{"compound": "the gas-phase dissociative electron attachment e⁻ + InCl2(Me-amd) → InCl(Me-amd) + Cl⁻", "system": "Me-amd: N,N'-dimethylacetamidinato", "method": "ωB97M-V//ωB97X-D3(BJ)", "remark": "not checked against measurements", "thermochemical threshold energy at 0 K [eV]": 0.49}
{"compound": "Al(C2H5)F2* dissociation to Al(C2H5)F* + F* on the RhAl(110) surface exposing both Al and Rh", "method": "optB88-vdW//rev-vdW-DF2", "remark": "this method puts whole depositions too far uphill", "reaction energy (each species adsorbed separately) [eV]": 0.61}